Computed values

formula  space group  system  experimental value  theory  remark  result
Li2Cu3Al  P6_3/mmc  -  -  r2SCAN meta-GGA  -  shear modulus μ 32 GPa; modulus of elasticity in tension 84 GPa
cubic NiO  -  temperature: 300, grain: 20  thermal conductivity = 0.37 W/(cm K) (single crystal, 310 K)  Boltzmann equation in r²SCAN+U  without scattering by spins  orientation-averaged phonon thermal conductivity at T = 300 K from r²SCAN+U Boltzmann transport calculations 42.03 W m⁻¹ K⁻¹; lowest directional κ_L at 300 K (r2SCAN+U, phonon BTE) 42.03 W m⁻¹ K⁻¹; lattice thermal conductivity anisotropy κ_max/κ_min at 300 K (r2SCAN+U, BTE) 1.00; r2SCAN+U direction-averaged lattice thermal conductivity κ_L for 20 nm grains at 300 K 11.1 W m⁻¹ K⁻¹
CdAl2S4  Cmcm  -  -  r2SCAN meta-GGA  -  total magnetic moment per atom 0.00 Bohr magnetons per atom
Nb2B  I4/m  -  -  r2SCAN meta-GGA  -  shear modulus μ 133 GPa; modulus of elasticity in tension 333 GPa